DFT results

At the r2SCAN level, V2WRh5 (Pbam) shows a resistivity times mean free path along worst axis of 15.7 ×10⁻¹⁶ Ω m².